DFT results

hydroxylated alpha-phase Al₂O₃ (0001) with 15.3 × 10¹⁴ bridging OH groups per cm², Al atom (bonded to 3 Br, and to 3 O of the surface) of intact adsorbed AlBr3, coverage 0.73 per nm²
functional: PBEsol ΔSCF on r2SCAN+rVV10 geometries
remark: not checked against measurements
core-level Al 2p3/2 binding-energy shift (relative to Al bonded to 3 Br in gaseous AlBr3): -3.55 eV